First-principles data

compound & case & functional & remark & reactive adsorption energy from the gas (negative if exothermic) [eV] \\
\hline
AlMe3 adsorbed on amorphous SiO2 with 4.1 Si-CH3 per nm² & coverage 0.69 per nm², reacted: split into AlC2H6 (on O) and CH3 (on Si), 1 Al-C bond opened & ωB97M-V//r2SCAN+rVV10 & not checked against measurements; one small patch, and a learned potential made the glass; counts from the monomer, though the vapour can be largely dimers; other products may be lower & -2.06 \\